- trigonal trimagnesium diantimonide: PET-OMAD-S (machine-learned potential) wavenumber of the lowest-lying optical phonon at the Brillouin zone centre (negative if imaginary) 75.02 cm^-1
- orthorhombic ZnGeN2 (zinc germanium dinitride) (Ima2): revPBE ΔHf 0.36 eV per atom
- CdI2-type magnesium diiodide (P-3m1), biaxially strained by -0.8% in the (0001) plane: r2SCAN+D3(BJ) cell parameter a 4.120 Å, unit cell dimension c 6.933 Å, crystal density 4.530 g/cm³, mean nearest-neighbour distance 2.911 Å, shortest Mg nearest-neighbour distance 2.911 Å, largest Mg–ligand distance in the first coordination shell 2.911 Å [observed: unstrained MgI2 (CdI2 type, P-3m1): a = 4.14 Å; unstrained MgI2 (P-3m1): density = 4.43 g/cm³ (298 K)]
- tetragonal PtPb2 (I4/mcm): PBE crystal density 13.75 g/cm³, mean nearest-neighbour distance 3.001 Å, cell parameter a 7.090 Å, unit cell dimension c 5.859 Å, average of the 15 shortest interatomic distances from the Pb site 3.476 Å
- Cd4SSe2Te (Pm), +2% biaxial strain in the (001) plane, other dimensions held: PBEsol (remark: doubtful: two programs disagree under PBEsol) strain-induced change in total energy 6.839 meV per atom
- Ge7Sn (P3m1): MACE-MPA-0 (machine-learned potential) ΔHf 0.03 eV per atom
- tetragonal Li4OI2 (I4/mmm): PBEsol crystal density 3.951 g/cm³, mean nearest-neighbour distance 2.205 Å, cell parameter a 4.057 Å, unit cell dimension c 15.19 Å, average distance from the Li site to the atoms in its nearest-neighbour shell 1.972 Å
- SrPbRu2O6 (Amm2), +2.4% biaxial strain in the (001) plane: PBE D(E) averaged from about 0.2 eV below to about 0.2 eV above EF 0.532 states/eV per atom